| crystal | case | functional | remark | result |
|---|---|---|---|---|
| second transition state in the aqueous cleavage of the Si-N bond of SiF3-N(SiH3)2 (a cluster model of silicon nitride) by H2O2 (keeping its O-O bond) | 3 further explicit waters, etchant at 1 mol/L, associative path; at this point: H transfer | ωB97M-V/SMD//B3LYP-D4 | - | Si-N Wiberg bond order (bond to the leaving group) 0.77; intrinsic atomic orbital charge on the central Si 1.99 e; intrinsic atomic orbital charge on the leaving N -1.33 e |
| the reaction HCl* → Cl* + H* on Si-terminated NiSi2(111) precovered with 15.6 Ni per nm² | 1.15 nm² cell | rev-vdW-DF2 | this method missed its lab check on clean surfaces' barriers | activation barrier from the adsorbed reactant 0.06 eV; reverse activation barrier from the separately adsorbed products 0.58 eV; energy of the transition state relative to the gas-phase reactant -0.35 eV |
| TaF* → Ta* + F* on Si-terminated TaSi₂(101̄2) with 2.6 SiCl/nm² precoverage | supercell area of 1.53 nm² | r²SCAN+rVV10//rev-vdW-DF2 | the same calculation in rev-vdW-DF2 missed its lab check on clean surfaces' barriers | activation barrier from the adsorbed reactant 1.71 eV; reverse activation barrier from the separately adsorbed products 0.20 eV; energy of the transition state less that on the clean surface, both relative to the gas -0.10 eV |
| an O vacancy with added N near the interface of amorphous HfO2 on amorphous In2O3 | 0.0 Å into the amorphous HfO2 from interface 1 | HSE06 hybrid DFT | one site in one model; shallow levels aren't counted; the defect moves or rebonds away from this site; includes a wider rearrangement of the stack; a more oxidized form may be more stable; its depth differs with its charge | stable charge with the Fermi level at the VBM of amorphous In2O3 5 e |